gaseous aluminium trichloride (AlCl3), Al atom (bonded to 3 Cl), free gas-phase molecule
functional: r²SCAN+rVV10
Al-Cl bond distance: 2.07 Å